Calculated properties

In3Ga2As5 in Cm, -3% biaxial strain in the (100) plane by MACE-MPA-0+D3(BJ) (machine-learned potential) → E_strained − E_unstrained 14.81 meV atom⁻¹, average in-plane stress (σxx + σyy)/2 (tensile > 0) -3.068 GPa